r²SCAN on r²SCAN+rVV10 geometries gives a C atom (in C2H6Ga; bonded to 3 H and Ga; one of 2 alike) of reacted GaMe3 (split into C2H6Ga (on O) and CH3 (on Al)) on bare a-Al2O3 (coverage 0.90 per nm²) (remark: one small patch, and a learned potential made the glass; other products may be lower) a net Bader charge of the carbon atom in the ground state of -0.45 e, a QTAIM charge of C in the presence of the core hole, including the hole's charge of -1.25 e and an extra electrons in the adsorbate's Bader volumes with the core hole relative to the ground state (overestimate of charge transfer) of 0.14.
r²SCAN on r²SCAN+rVV10 geometries gives a C atom (bonded to H and 2 C, and to Ru of the surface; one of 2 alike) of intact adsorbed HfCp2Me2 on adsorbate-free Ru(0001) (coverage 0.99 per nm²) (remark: partly dissociated, with a bond stretched by over 18%) a net Bader charge of the carbon atom in the ground state of -0.18 e, a QTAIM charge of C in the presence of the core hole, including the hole's charge of -1.23 e, an extra electrons in the adsorbate's Bader volumes with the core hole relative to the ground state (overestimate of charge transfer) of 0.81 and a highest minus lowest initial-state C 1s core-level shift (CLS) among like atoms of 0.23 eV.
r²SCAN on r²SCAN+rVV10 geometries gives a C atom (in C10H9Ni; bonded to 2 C, and to 3 Mo of the surface) of reacted NiCp2 (split into C10H9Ni (on Mo) and H (on Mo)) on adsorbate-free Mo(110) (coverage 0.89 per nm²) (remark: other products may be lower) a net Bader charge of the carbon atom in the ground state of -0.55 e, a QTAIM charge of C in the presence of the core hole, including the hole's charge of -1.23 e and an extra electrons in the adsorbate's Bader volumes with the core hole relative to the ground state (overestimate of charge transfer) of 0.93.
r²SCAN on r²SCAN+rVV10 geometries gives a C atom (in C2H5O; bonded to 2 H, O and C) of reacted EtOH (split into C2H5O (on Hf) and H (on O)) on bare a-HfO2 (coverage 0.84 per nm²) (remark: one small patch, and a learned potential made the glass; other products may be lower) a net Bader charge of the carbon atom in the ground state of 0.55 e, a QTAIM charge of C in the presence of the core hole, including the hole's charge of -0.54 e and an extra electrons in the adsorbate's Bader volumes with the core hole relative to the ground state (overestimate of charge transfer) of 0.16.
r²SCAN on r²SCAN+rVV10 geometries gives a C atom (in C2H3O2; bonded to 2 O and C) of the adsorbed product of the step OH* + AcOH → OAc* + H2O on OH-terminated anatase TiO2(001) (4.7 terminal OH nm⁻²) (coverage 0.78 per nm²) (remark: the real surface's full reconstruction is left out; the product may have lower forms) a net Bader charge of the carbon atom in the ground state of 1.59 e.
r²SCAN on r²SCAN+rVV10 geometries predicts that a C atom (bonded to 2 H, C and Zn; one of 2 alike) of intact adsorbed ZnEt2 on adsorbate-free Cu(111) (coverage 0.67 per nm²) (remark: at best metastable, as a reacted form is lower) has a net Bader charge of the carbon atom in the ground state of -0.32 e, a QTAIM charge of C in the presence of the core hole, including the hole's charge of -1.12 e, an extra electrons in the adsorbate's Bader volumes with the core hole relative to the ground state (overestimate of charge transfer) of 0.48 and a highest minus lowest initial-state C 1s core-level shift (CLS) among like atoms of 0.09 eV.
r²SCAN on r²SCAN+rVV10 geometries predicts that a C atom (in C10H31N5Ta; bonded to 3 H and N; one of 10 alike) of reacted Ta(NMe2)5 (turned into C10H31N5Ta (with H from the slab, on O)) on hydroxylated m-ZrO2(-111) at a bridging OH coverage of 4.5 nm⁻² (coverage 0.75 per nm²) (remark: other products may be lower) has a net Bader charge of the carbon atom in the ground state of 0.41 e, a QTAIM charge of C in the presence of the core hole, including the hole's charge of -0.73 e, an extra electrons in the adsorbate's Bader volumes with the core hole relative to the ground state (overestimate of charge transfer) of 0.09 and a highest minus lowest initial-state C 1s core-level shift (CLS) among like atoms of 0.33 eV.
r²SCAN on r²SCAN+rVV10 geometries predicts that a C atom (bonded to H, 2 C and Co; one of 5 alike) of intact adsorbed CoCp(CO)2 on bare GaN(10-10) (coverage 1.01 per nm²) has a net Bader charge of the carbon atom in the ground state of -0.11 e, a QTAIM charge of C in the presence of the core hole, including the hole's charge of -1.24 e, an extra electrons in the adsorbate's Bader volumes with the core hole relative to the ground state (overestimate of charge transfer) of 0.31 and a highest minus lowest initial-state C 1s core-level shift (CLS) among like atoms of 0.22 eV.
r²SCAN on r²SCAN+rVV10 geometries gives a C atom (in C2H5Zn; bonded to 3 H and C) of the adsorbed product of the step ZnEt2 → ZnEt* + Et* on clean InP(110) (coverage 0.68 per nm²) (remark: the product may have lower forms) a net Bader charge of the carbon atom in the ground state of 0.11 e, a QTAIM charge of C in the presence of the core hole, including the hole's charge of -1.09 e and an extra electrons in the adsorbate's Bader volumes with the core hole relative to the ground state (overestimate of charge transfer) of 0.22.
r²SCAN gives carbon trapped by the nitrogen vacancy in Ta4N3 (I4/mmm) (the lowest of the inequivalent N sites, C next to 6 Ta) a Bader charge on C of -2.05 e and a V_Bader(C) of 10.5 Å³.
r²SCAN on r²SCAN+rVV10 geometries predicts that a C atom (bonded to H and 2 C; one of 2 alike) of intact adsorbed (1,5-cyclooctadiene)(ethylcyclopentadienyl)iridium on adsorbate-free Ir(111) (coverage 0.63 per nm²) (remark: partly dissociated, with a bond stretched by over 18%) has a net Bader charge of the carbon atom in the ground state of -0.02 e and a highest minus lowest initial-state C 1s core-level shift (CLS) among like atoms of 0.20 eV.
r²SCAN on r²SCAN+rVV10 geometries predicts that a C atom (in C9H17N2O3Ti; bonded to H and 2 C; C-C 1.34 to 1.47 Å) of the adsorbed product of the step O-Ti(C5H5)(NMe2)2* + O3 → O-Ti(NMe2)2(C5H5O3)* (earlier: TiCp(NMe2)3 binds at O-H and loses NMe2 as HNMe2) on α-cristobalite SiO2(101) with 4.9 single silanols per nm² (coverage 0.61 per nm²) (remark: the product may have lower forms) has a net Bader charge of the carbon atom in the ground state of -0.01 e, a QTAIM charge of C in the presence of the core hole, including the hole's charge of -1.19 e and an extra electrons in the adsorbate's Bader volumes with the core hole relative to the ground state (overestimate of charge transfer) of 0.09.
r²SCAN on r²SCAN+rVV10 geometries predicts that a C atom (in C2H6N; bonded to 3 H and N; one of 2 alike) of the adsorbed product of the step SiMe3(NMe2) → SiMe3* + NMe2* on adsorbate-free Re(0001) (coverage 0.95 per nm²) (remark: the product may have lower forms) has a net Bader charge of the carbon atom in the ground state of 0.36 e, a QTAIM charge of C in the presence of the core hole, including the hole's charge of -0.75 e and an extra electrons in the adsorbate's Bader volumes with the core hole relative to the ground state (overestimate of charge transfer) of 0.55.
r²SCAN predicts that the complex formed by fluorine in an interstitial position and a vanadium dopant on a silicon site in 4H-SiC (P6_3mc) (4H polytype, charge 0, on the Si site with 4 C at 1.89 to 1.90 Å, atom: C with 3 Si at 1.86 to 1.93 Å, 1 V at 1.97 Å and 1 F at 2.28 Å, 2.0 Å from the defect) has a net Bader charge on C in the ground state of -2.27 e and a Bader charge difference Δq of C (defective minus pristine crystal) of 0.46 e.
r²SCAN on r²SCAN+rVV10 geometries predicts that a C atom (bonded to 3 H and Al) of intact adsorbed AlMe3 on AlN(0001), with three F for every four top Al atoms (coverage 1.00 per nm²) (remark: the slab has an unscreened polarization field; a bond of the surface opens) has a net Bader charge of the carbon atom in the ground state of -0.76 e, a QTAIM charge of C in the presence of the core hole, including the hole's charge of -1.39 e and an extra electrons in the adsorbate's Bader volumes with the core hole relative to the ground state (overestimate of charge transfer) of 0.12.
r²SCAN on r²SCAN+rVV10 geometries predicts that a C atom (bonded to H and 2 C, and to 3 Ta of the surface; one of 2 alike) of intact adsorbed HfCp(NMe2)3 on adsorbate-free Ta(110) (coverage 0.81 per nm²) (remark: partly dissociated, with a bond stretched by over 18%) has a net Bader charge of the carbon atom in the ground state of -0.51 e, a QTAIM charge of C in the presence of the core hole, including the hole's charge of -1.24 e, an extra electrons in the adsorbate's Bader volumes with the core hole relative to the ground state (overestimate of charge transfer) of 0.79 and a highest minus lowest initial-state C 1s core-level shift (CLS) among like atoms of 0.11 eV.
r²SCAN on r²SCAN+rVV10 geometries gives a C atom (in C5HF6O2; bonded to H and 2 C) of reacted hexafluoroacetylacetone (enol) (split into C5HF6O2 (on Y) and H (on O)) on clean (111) facet of bixbyite-structured Y2O3 (coverage 0.52 per nm²) (remark: other products may be lower) a net Bader charge of the carbon atom in the ground state of 0.04 e.
r²SCAN on r²SCAN+rVV10 geometries gives a C atom (in C2H3O2; bonded to 3 H and C) of reacted acetic acid (split into C2H3O2 (on Zn) and H (on O)) on bare wurtzite ZnO(10-10) (coverage 0.75 per nm²) (remark: other products may be lower) a net Bader charge of the carbon atom in the ground state of 0.09 e, a QTAIM charge of C in the presence of the core hole, including the hole's charge of -1.12 e and an extra electrons in the adsorbate's Bader volumes with the core hole relative to the ground state (overestimate of charge transfer) of 0.15.
r²SCAN on r²SCAN+rVV10 geometries gives a C atom (bonded to H, C and N; one of 2 alike) of intact adsorbed pyridine on clean Si(111)-(2×2) adatom–rest-atom surface (coverage 0.65 per nm²) (remark: the real surface's full reconstruction is left out) a net Bader charge of the carbon atom in the ground state of 0.30 e.
r²SCAN on r²SCAN+rVV10 geometries gives a C atom (bonded to 3 H and Si; one of 2 alike) of intact adsorbed SiMe2Cl2 on adsorbate-free Rh(111) (coverage 1.01 per nm²) (remark: at best metastable, as a reacted form is lower) a net Bader charge of the carbon atom in the ground state of -0.79 e and a highest minus lowest initial-state C 1s core-level shift (CLS) among like atoms of 0.23 eV.
r²SCAN on r²SCAN+rVV10 geometries gives a C atom (in C9H24N3Ti; bonded to 3 H and N; C-N 1.47 Å; one of 2 alike) of reacted Ti(NEtMe)4 (split into C9H24N3Ti (on Si and Ti) and C3H8N (on Ti)) on bare C54-TiSi2(001) (coverage 0.64 per nm²) (remark: the thin slab distorts; the surface is metastable, as it has a lower form; other products may be lower) a net Bader charge of the carbon atom in the ground state of 0.31 e, a QTAIM charge of C in the presence of the core hole, including the hole's charge of -0.81 e, an extra electrons in the adsorbate's Bader volumes with the core hole relative to the ground state (overestimate of charge transfer) of 0.51 and a highest minus lowest initial-state C 1s core-level shift (CLS) among like atoms of 0.14 eV.
r²SCAN on r²SCAN+rVV10 geometries predicts that a C atom (bonded to 2 H and 2 C; one of 2 alike) of intact adsorbed BuSH on bare NiSi(010), in the setting Pnma, whose b is the shortest axis (coverage 0.89 per nm²) (remark: the thin slab distorts; the surface is metastable, as it has a lower form; at best metastable, as a reacted form is lower) has a net Bader charge of the carbon atom in the ground state of 0.10 e and a highest minus lowest initial-state C 1s core-level shift (CLS) among like atoms of 0.29 eV.
r²SCAN on r²SCAN+rVV10 geometries gives a C atom (in CH3; bonded to 3 H, and to Ti of the surface) of the adsorbed product of the step AlMe2(OiPr) → AlMe(OiPr)* + Me* on clean TiN(100) (coverage 0.86 per nm²) (remark: the program warned about the relaxation's electronic state; the product may have lower forms) a net Bader charge of the carbon atom in the ground state of -0.43 e.